First-principles data

Q: What does r²SCAN+rVV10 give for a free film of α (corundum, R-3c) Ga2O3 (μ_H2O − E_H2O(gas) = -1.0 eV at 0 K, bulk plus surface energy terms only) (remark: this method missed its lab check; probably wrong, as the bulk phases come out in the wrong order)?
A: The thickness above which it is more stable than the β (C2/m) phase (at that phase's density) is 99 nm.